Simulation summary

Formula; Space group; Method; B0 [GPa]
HfTi3Sb2; I4mm; r²SCAN; 123
BaAsSe3; P21/c; r²SCAN+rVV10; 28
Fe6Ge2B; P-62m; r²SCAN; 181
ScNiB4; Pbam; r²SCAN; 221
EuNi2As2; I4/mmm; r²SCAN; 87
Ba4Tb2Cd3S10; Cmc21; r²SCAN+rVV10; 52
Ruddlesden-Popper Sr3Fe2O6; -; r²SCAN+U; 122
CaSc2HfO6; R3; r²SCAN; 165